{"compound": "Y3HfPd12", "space_group": "No. 123", "method": "r²SCAN", "closest Hf–Pd contact distance [angstrom]": 2.79, "nearest-neighbour spacing d(Pd–Pd) [angstrom]": 2.79, "closest Y–Pd contact distance [angstrom]": 2.87}
{"compound": "LaRhAu2", "space_group": "C2/c", "method": "r²SCAN", "nearest-neighbour spacing d(Au–Au) [angstrom]": 2.69, "closest Rh–Au contact distance [angstrom]": 2.69, "closest La–Rh contact distance [angstrom]": 2.93}
{"compound": "BiMnPtO6", "space_group": "P42nm", "method": "r²SCAN", "closest Mn–O contact distance [angstrom]": 1.94, "closest Pt–O contact distance [angstrom]": 2.01, "closest Bi–O contact distance [angstrom]": 2.14}
{"compound": "K2PuZrS4", "space_group": "P2/m", "method": "r²SCAN", "closest Zr–S contact distance [angstrom]": 2.63, "closest Pu–S contact distance [angstrom]": 2.80, "closest K–S contact distance [angstrom]": 3.10}